[r2SCAN+rVV10] B1-phase GaN with Li occupying 16.7% and Ta occupying 16.7% of cation sites, cell and ions relaxed to zero stress, single Ga₃₂Li₈Ta₈N₄₈ SQS cell: effective coordination number of N = 5.6, mean bond length of N = 2.109 Å
[HSE06 ΔSCF on r2SCAN+rVV10 geometries] fluorinated monoclinic HfO₂(1̄11) surface (18.3 F/nm²), surface Hf atom (bonded to 4 F and 4 O; 2.3 Å below the adsorbate-free surface's top heavy atom) beside intact adsorbed HF, surface coverage 0.76 nm⁻² (remark: its lab check passed, but had no case like this; the surface is metastable, as it has a lower form; a bond of the surface opens; less sure for a transition metal in a compound): core-level Hf 4f7/2 binding-energy shift (relative to the substrate's own line) = 1.28 eV
[r2SCAN] amorphous gallium zinc oxide with an atomic Ga:Zn ratio of 5:1, O atom (bonded to 3 Ga; 2.69 Å from the defect) at an O vacancy (charge +2; the missing O was bonded to 3 Ga; nearest metals Ga at 2.0 Å, Ga at 2.1 Å, Ga at 2.7 Å, Ga at 2.9 Å and Ga at 3.3 Å) (remark: not checked against measurements; a learned potential made the glass; includes a lasting rearrangement of the glass; without the cell's charged background, about 0.2 eV higher per unit of positive charge; with the core hole its sign may differ): initial-state O 1s binding-energy shift (relative to its element's mean in the defect-free film) = 0.99 eV, initial-state O 1s binding-energy shift (relative to the same atom without the defect) = 0.19 eV
[r2SCAN+rVV10] α-cristobalite SiO2(101) with 4.9 single silanols per nm², reaction O-Ta(NMe2)4* + OH → O-Ta(NMe2)3(NMeCH2)* + H2O (hydrogen abstraction by a radical; following O-H* + Ta(NMe2)5 → O-Ta(NMe2)4* + HNMe2; the grafted Ta is bonded to one O of the surface), 1.63 nm² cell: change in the cell's outward dipole (after the step, with any gaseous product gone, from the surface before the step) = -0.04 e Å
[PBEsol on r2SCAN geometries] Hf atom dissolved interstitially in amorphous W₂C, atom relaxed after insertion at the largest voids, unweighted mean over sites (remark: the same calculation in r2SCAN missed its lab check; a learned potential made the glass; an estimate, as the glass settled further at some sites; the glass settled further at some sites; other atoms move most in some hops; single hops understate the barrier to diffusion): solution energy at the easiest hop's saddle (against bulk Hf) = 3.41 eV
[PBEsol on HSE06 geometries] tetragonal rutile SnO₂, yttrium dopant on a tin site, charge 0, spin 1/2, about Cs symmetry, nucleus: O with 3 Sn at 2.06 to 2.10 Å, 2.84 Å from the atom with the most spin, mean of 2 alike: isotropic ¹⁷O hyperfine coupling a = -1.15 MHz, axial ¹⁷O hyperfine coupling b (A∥ = a + 2b) = -6.58 MHz, quadrupole coupling eQVzz/h of ¹⁷O = 5.75 MHz, net spin on the atom (in its Voronoi cell) = 0.041 electrons
[HSE06 (partly with r2SCAN force constants) + T-matrix and Boltzmann transport] monoclinic ZrO₂ (space group No. 14), gallium dopant on a zirconium site, defects of charge -1 at 1 x 10^20 /cm^3, no scattering by free electrons or holes, axis convention c > b > a (remark: the same calculation in r2SCAN missed its lab check on dopants that give free carriers; the defect's scattering is probably a little low; the host's anharmonic force constants fit less well than usual): lattice thermal conductivity at 300 K (along b) = 9.84 W/(m K)
[r2SCAN] amorphous gallium zinc oxide with an atomic Ga:Zn ratio of 1:2, Zn atom (bonded to 4 O; 3.78 Å from the defect) at an O vacancy holding one H (charge -1; as H on metal; the missing O was bonded to 1 Ga and 2 Zn; nearest metals Zn at 1.5 Å, Ga at 1.6 Å, Zn at 1.9 Å, Ga at 3.2 Å and Zn at 3.2 Å) (remark: not checked against measurements; a learned potential made the glass; metals trap two of the electrons, and in HSE06 such forms are almost never as stable as charge +1; without the cell's charged background, about 0.2 eV higher per unit of positive charge; with the core hole its sign may differ): initial-state Zn 1s binding-energy shift (relative to its element's mean in the defect-free film) = -0.46 eV, initial-state Zn 1s binding-energy shift (relative to the same atom without the defect) = -0.05 eV
[r2SCAN+rVV10] perovskite SrZrO₃:Mg,W (1 Mg_Zr + 1 W_Zr per 8 f.u.), lowest in energy of the arrangements tried, relaxed to σij = 0, P1̄ space group (remark: not checked against measurements): mean bond length of Sr = 2.684 Å, shortest bond of Sr = 2.479 Å, effective coordination number of Sr = 8.2, largest displacement of Sr from its ideal site = 0.25 Å, mean bond length of Zr = 2.090 Å, shortest bond of Zr = 2.053 Å
[ωB97X-D3(BJ)] gaseous Pt(OH)(acac), name: (acetylacetonato)(hydroxo)platinum: Hirshfeld charge on the Pt atom = 0.37 e, Hirshfeld charge on the hydroxo ligand = -0.26 e, Hirshfeld charge on the acetylacetonato ligand = -0.10 e
[r2SCAN+rVV10] wurtzite Al0.75Sc0.25N with Mg on 8.33% of the cation sites and Hf on 8.33% of the cation sites, stress-free, one quasi-random Al28Sc12Hf4Mg4N48 cell, uniform polarization reversal through the layered hexagonal structure: mean travel of the anions relative to the cations = 1.012 Å, effective charge of an anion over its travel = -3.03 e
[r2SCAN] amorphous indium gallium zinc oxide with an atomic ratio of In:Ga:Zn = 5:1:6, H atom (neighbours In at 1.83 Å (which has 5 O); nearest O at 2.46 and 2.52 Å) at interstitial H (charge -1; as H on metal; nearest metals In at 1.8 Å, Ga at 2.2 Å, Zn at 2.6 Å, Zn at 2.7 Å and Ga at 2.9 Å) (remark: such values missed their lab check, which had only other elements; a learned potential made the glass; usually not the lowest form at this charge): quadrupole coupling C_Q of ²H = 0.038 MHz, field-gradient asymmetry η = 0.24
[PBEsol] Al1 Co1 (space group No. 221), randomly distributed Al_Co substitutional defects, 24% of Co sites or 11.8 defects per 100 total sites, initial magnetic moments parallel: density = 5.35 g/cm³, volume change from the perfect crystal with as many sites (uncertain by 0.5 points or more) = 8.5 %
[r2SCAN on HSE06 geometries] wurtzite GaN (space group No. 186), complex formed by a lithium dopant on a gallium site and an oxygen dopant on a nitrogen site, charge +1, spin 1, about C1 symmetry, nucleus: N with 3 Ga at 1.90 to 1.92 Å and 1 Li at 1.94 Å, 3.35 Å from the atom with the most spin (remark: in a test radical the isotropic part was over 25% off the all-electron value): isotropic ¹⁴N hyperfine coupling a = 5.66 MHz, axial ¹⁴N hyperfine coupling b (A∥ = a + 2b) = 3.05 MHz
[r2SCAN] amorphous indium gallium zinc oxide with an atomic ratio of In:Ga:Zn = 5:1:3, In atom (neighbours O at 2.05, 2.11, 2.15 and 2.18 Å; H at 1.77 Å; nearest metal Zn at 3.18 Å; 1.77 Å from the defect) at interstitial H (charge -1; as H on metal; nearest metals In at 1.8 Å, In at 2.0 Å, Zn at 2.5 Å, Zn at 2.7 Å and In at 2.9 Å) (remark: such values missed their lab check, which had only other elements; a learned potential made the glass; usually not the lowest form at this charge; the sign means little, as η is near 1): quadrupole coupling C_Q of ¹¹⁵In = -350 MHz, field-gradient asymmetry η = 0.91
[PBEsol] Ag (space group No. 225), Sb_Ag at the 1/2⟨110⟩ edge dislocation, dislocation with b = 1/2⟨110⟩ lying along ⟨112⟩ in the (111) slip plane, defect–image distance 9.9 Å along the line: distance from Sb to its nearest atom (at the core) = 2.84 Å, Löwdin charge of Sb (at the core) = -0.72 e, distance of its best site from the core's centre = 4.8 Å, excess Voronoi volume of its best site in the clean core = 5.6 %
[B3LYP-D4/C-PCM with 12 explicit outer waters] aqueous [Ga(C3H4N2)3(H2O)3]³⁺, octahedral, singlet, ligand bound by 3 ring N, protonated at ring N ×3; ligand, in any protonation state: imidazole: mean bond length from Ga to the ligand's ring N = 2.040 Å, mean bond length from Ga to water = 2.026 Å, number of hydrogen bonds donated to the outer waters = 8, number of hydrogen bonds accepted from the outer waters = 0.00
[HISS] diamond cubic Si (space group No. 227), complex formed by substitutional germanium and interstitial copper, net magnetization 0 μB (q = +1), 1 μB (q = 0) (remark: depends on the cell's size; from an extrapolated curve; such barriers missed their lab check, and real ones can be far lower): classical capture barrier from the configuration-coordinate curves (electron capture at charge +1) = 0.24 eV
[r2SCAN+rVV10] θ_O = 0.5 ML on W(110), threefold hollow sites, (2×1), band of the W-O stretch of O bonded to Hf and three W (mixed with the Hf-O stretch of O bonded to Hf and three W; Hf-O stretch of O bonded to Hf and two W; the highest in wavenumber of 3 such; one mode per cell) at the reacting site after the step HfCl4 → HfCl3* + Cl*, in-plane cell area of 1.1 nm² (remark: not checked against measurements; the product may have lower forms): infrared intensity (per cell, field normal to the surface) = 0.5 km/mol
[HSE06 on r2SCAN geometries] amorphous In-Ga-Zn oxide (In:Ga:Zn = 1:3:2), In atom (bonded to 6 O; 3.93 Å from the defect) at interstitial H (charge -1; as a hydroxyl; nearest metals Ga at 2.5 Å, Zn at 2.5 Å, Zn at 2.6 Å, Ga at 2.7 Å and In at 2.9 Å) (remark: such values missed their lab check, which had only other elements; a learned potential made the glass; metals trap two of the electrons, and in HSE06 such forms are almost never as stable as charge +1; includes a lasting rearrangement of the glass): quadrupole coupling C_Q of ¹¹⁵In = -81 MHz
[RPBE] single Ag atom adsorbed on the Pt(111) surface at a biaxial tensile strain of 3% (remark: not checked against measurements): hopping diffusion barrier in the easiest direction = 0.117 eV
[PBEsol on HSE06 geometries] w-AlN, sodium dopant on an aluminum site, charge q = +2, electron spin 1, symmetry ≈ C_3v (remark: the ground state is unsure; may be spin-contaminated): net spin on all the Al atoms = 0.04 electrons, net spin on all the N atoms = 1.90 electrons, net spin on all the Na atoms = 0.06 electrons
[LAK on r2SCAN geometries] amorphous indium zinc oxide with an atomic In:Zn ratio of 1:1, In atom (bonded to 6 O; 3.23 Å from the defect) at interstitial H (charge -1; as H on metal; nearest metals In at 1.9 Å, In at 2.0 Å, In at 2.6 Å, In at 3.2 Å and In at 3.5 Å) (remark: such values missed their lab check, which had only other elements; a learned potential made the glass; usually not the lowest form at this charge): quadrupole coupling C_Q of ¹¹⁵In = 229 MHz
[PBEsol on HSE06 geometries] Hf1 O4 Zr1 (space group No. 7), yttrium dopant on a zirconium site, polar orthorhombic phase, Hf and Zr in alternate (001) planes, charge 0, spin 1/2, about C1 symmetry, nucleus: Y with 7 O at 2.15 to 2.38 Å, part of the defect, 2.38 Å from the atom with the most spin (remark: a lower, rearranged state exists): net spin on the atom (in its Voronoi cell) = -0.002 electrons
[r2SCAN + harmonic transition-state theory] HfSiO₄/Si(001) interface with a nearby oxygen vacancy, 0.9 Å into the amorphous HfSiO4 from interface 1, the upper (001) face of Si against HfSiO4, total charge +1, reaction: among the atoms of Si-H-Si, a step that breaks Si-H and forms Si-Si, O-Hf and O-H (remark: one path at one site in one model; a more direct path may be much lower; only H's modes are counted; no tunnelling; not checked against measurements): kinetic isotope effect on the forward rate, hydrogen over deuterium (at 125 °C) = 1.8, kinetic isotope effect on the forward rate, hydrogen over deuterium (at 400 °C) = 1.6, kinetic isotope effect on the reverse rate, hydrogen over deuterium (at 125 °C) = 4.3, kinetic isotope effect on the reverse rate, hydrogen over deuterium (at 400 °C) = 2.6
[HSE06 on r2SCAN geometries] Nb-doped α-Ga₂O₃ (R-3c) with 6.25% of the Ga sites substituted (2.6×10²¹ cm⁻³), periodically doped with neutral impurities, r2SCAN cell parameters from before doping, excluding SOC (remark: this method missed its lab check; other states lie between the host-like edges): calculated change in the band gap on doping (between the host-like band edges) = 0.301 eV
[rev-vdW-DF2] reaction Al(N(CH3)2)I* → AlI* + N(CH3)2* on Al/Cu-terminated η2-CuAl(001) (axes b < c < a) (remark: a lower path, on which other bonds change too, may exist): Al-N distance in the transition state (breaking bond) = 3.27 Å, magnitude of the transition state's imaginary frequency (rigid slab) = 106 cm-1, zero-point correction to the forward barrier = -0.07 eV
[LAK on r2SCAN geometries] amorphous gallium zinc oxide with an atomic Ga:Zn ratio of 2:1, O atom (bonded to 2 Ga and 2 Zn; to 2 Ga and 1 Zn without the defect; 2.57 Å from the defect) at an O vacancy (charge +2; the missing O was bonded to 2 Ga and 1 Zn; nearest metals Ga at 2.0 Å, Ga at 2.3 Å, Zn at 2.5 Å, Ga at 3.1 Å and Ga at 3.4 Å) (remark: such values missed their lab check; a learned potential made the glass; includes a lasting rearrangement of the glass; the sign means little, as η is near 1): quadrupole coupling C_Q of ¹⁷O = 2.82 MHz
[r2SCAN+rVV10] fluorinated MgO(111) holding 13.1 bridging F and 8.7 adsorbed HF, both per nm², surface area of 0.92 nm² per cell (remark: a rebuilt layer, which a real surface needn't reach): number of broken back bonds in the cell = 32
[PBEsol on HSE06 geometries] C (space group Fd-3m), Sn on C's site next to a vacancy of C, charge 0, spin 1, about D3d symmetry, nucleus: C with 3 C at 1.51 Å and 1 Sn at 2.09 Å, with the most spin, mean of 6 alike: isotropic ¹³C hyperfine coupling a = 29.9 MHz, axial ¹³C hyperfine coupling b (A∥ = a + 2b) = 12.8 MHz, net spin on the atom (in its Voronoi cell) = 0.217 electrons
[RPBE on rescaled r2SCAN geometries] Al3 Pd2 (space group No. 164), free-standing (101̄0) nanofilm (thickness 3 nm), 25 atomic planes thick, aluminum outermost on each side (remark: not checked against measurements): excess energy over the bulk crystal (0 K, surplus atoms referred to Al metal) = 0.082 eV/atom, excess energy per nominal surface area (0 K, surplus atoms referred to Al metal) = 1.21 J/m²
[RPBE ΔSCF on r2SCAN+rVV10 geometries] uncovered (0001) face of ruthenium, surface Ru atom (bonded to H and 9 Ru, and to C of the adsorbate; level with the adsorbate-free surface's top heavy atom) beside intact adsorbed Mo(NtBu)2(NMe2)2, surface coverage 0.63 nm⁻² (remark: its lab check passed, but had no case like this; partly dissociated, with a bond stretched by over 18%): core-level Ru 3d5/2 binding energy (from the Fermi level, calibrated to one measured line) = 279.67 eV, core-level Ru 3d5/2 binding-energy shift (relative to the substrate's own line) = -0.32 eV